Calculated properties

With DFT-HSE06, we obtain for F migration by the vacancy mechanism in CsF (rock-salt, charge +1) a migration barrier for a nearest-neighbor hop of 4.25 Å of 0.47 eV.

With DFT-r2SCAN, we obtain for the (100) surface of Pt2YSi [Pnma] (Y termination above Si) a direction-averaged surface stress (tensile positive) of 1.9 N/m.

Calculations on a V_Ta^0 center in Mn2TaB4 [Immm] (Ta-rich) with DFT-r2SCAN yield a formation energy without structural relaxation of 3.47 eV and a change in net magnetisation of 0.5 Bohr magnetons.

With DFT-HSE06, we obtain for a Si_Sc center in pyrochlore Sc2Si2O7 an ε(+/0) − E_v of 4.47 eV, an E_c − ε(+/0) of 1.21 eV, an ε(0/-) − E_v of 5.43 eV and an E_c − ε(0/-) of 0.24 eV.

With r2SCAN with HSE06 band edges, we obtain for Br on S's site in KPt2S3 [R-3m] (in the growth that favours it most) a defect formation energy of the +1 charge state for E_F at the valence band edge of 1.14 eV, a defect formation energy of the 0 charge state for E_F at the valence band edge of 2.34 eV and a defect formation energy of the -1 charge state for E_F at the valence band edge of 4.17 eV.

Calculations on the (100) surface of In3Ni2La3 [C2/m] (In termination above La and, on the other side, LaIn termination above In) with DFT-r2SCAN yield a γ_avg of 0.68 J m-2 and an average isotropic surface stress (positive = tensile) of 1.3 N/m.

With DFT-r2SCAN, we obtain for the (100) surface of Ti5Ge4 [Pnma] (ending in Ge over 2 Ti and 2 Ti) a change in distance of the outermost Ge atoms from the slab midplane on relaxation of 0.08 Å.

Calculations on C4H4CdCl2N6 [C2/c] with r2SCAN+rVV10 yield an energy of exfoliation of 26.8 meV/Å^2, an E_exf per atom of 34 meV atom⁻¹, an ionization potential (IP) of the isolated layer of 7.29 eV, an electron affinity of the monolayer of 2.78 eV and an overall nucleus-to-nucleus thickness of the 2D sheet of 10.56 Å.

Calculations on the (101) surface of CdBeO2 [I-42d] (ending in half a plane of O over Cd) with DFT-r2SCAN yield a surface energy of 1.4 J m-2.

With r2SCAN+rVV10, we obtain for a random alloy of Hg0.371Cd0.629Te [F-43m] an average first-neighbour Hg–Te interatomic distance of 2.83 Å and an average first-neighbour Cd–Te interatomic distance of 2.82 Å.

With r2SCAN+U, we obtain for the (110) surface of CrPdSbO6 [P42nm] (3 O termination above Pd2Cr2Sb2O6) a change in distance of the outermost O atoms from the slab midplane on relaxation of 0.00 Å.

Calculations on the (10-12) surface of BaAlBO3F2 [P-62c] (F (out of OF) termination above O (out of OF) and F, from the bulk band edges) with DFT-r2SCAN yield an ionization potential (IP) of 7.9 eV.

Calculations on a F_S center in In2ZnCu2S5 [Cm] (site 2a at 0.5 0 0.77, in the growth that favours it most) with r2SCAN with HSE06 band edges yield a defect formation energy of the +1 charge state for E_F at the valence band edge of 0.32 eV, a defect formation energy of the 0 charge state for E_F at the valence band edge of 1.46 eV and a defect formation energy of the -1 charge state for E_F at the valence band edge of 2.77 eV.

Calculations on a F_S center in CdCu2SiSe2S2 [C2] with r2SCAN with HSE06 band edges yield an ε(+/-) − E_v of 1.58 eV and an E_c − ε(+/-) of 0.28 eV.

With DFT-r2SCAN, we obtain for the (110) surface of Zr3MgN [Pm-3m] (2 Zr termination above MgZrN and, on the other side, MgZrN termination above 2 Zr) a γ_avg of 2.12 J m-2 and an average isotropic surface stress (positive = tensile) of 1.7 N/m.

Calculations on the (11-20) surface of MnCoLa2O6 [R-3] (O termination above O and O) with r2SCAN+U yield a change in distance of the outermost O atoms from the slab midplane on relaxation of -0.28 Å.

With r2SCAN with HSE06 band edges, we obtain for a Sb_Ge center in BGO (Bi4Ge3O12) an ε(+/-) − E_v of 2.56 eV and an E_c − ε(+/-) of 2.39 eV.

Calculations on the (111) surface of L21 SnTiFe2 (Fe termination above Sn and, on the other side, Ti termination above Fe) with DFT-r2SCAN yield a γ_avg of 1.93 J m-2 and an average isotropic surface stress (positive = tensile) of -0.4 N/m.

Calculations on the (20-1) surface of Cr2NiS4 [C2/m] (S termination above Cr) with DFT-r2SCAN yield an E_SS − E_V (filled surface states) of 0.15 eV and a direction-averaged surface stress (tensile positive) of 1.1 N/m.

Calculations on a V_Dy center in DyTb2Cs3S6 [C2/m] (in the growth that favours it most) with r2SCAN+rVV10 with HSE06 band edges (remark: further charges may be stable) yield a defect formation energy of the -3 charge state for E_F at the valence band edge of 7.64 eV.

With DFT-HSE06, we obtain for a random alloy of BaMo0.75W0.25O4 [I41/a] a calculated E_gap with SO coupling of 5.63 eV and a calculated band-gap bowing of 0.80 eV.

Calculations on a F_O center in beta-PtO2 [Pnnm] (in equilibrium with the phases into which the crystal would decompose) with r2SCAN with HSE06 band edges (remark: further charges may be stable) yield a defect formation energy at mid-gap of 0.77 eV.

Calculations on the (001) surface of Al2SbP [I-42d] (a half layer of Al termination above SbP) with r2SCAN+rVV10 yield an unoccupied surface-state position below the conduction band edge of 0.30 eV and a direction-averaged surface stress (tensile positive) of 0.1 N/m.

Calculations on F vacancy in Ba2WO3F4 [Cc] (site 4a at 0.32 0.46 0.06, in the growth that favours it most) with r2SCAN with HSE06 band edges (remark: further charges may be stable) yield a defect formation energy of the +1 charge state for E_F at the valence band edge of -3.70 eV and a defect formation energy of the 0 charge state for E_F at the valence band edge of 0.53 eV.